- NpRh$_2$Sn (space group Fm-3m): r²SCAN max. atomic moment 3.36 Bohr magnetons, μ_0M_s 0.00 T, magnitude of the spin polarisation P at the Fermi energy 0.0 %, energy gain of the FM state over the most stable alternative spin configuration -35 meV per magnetic atom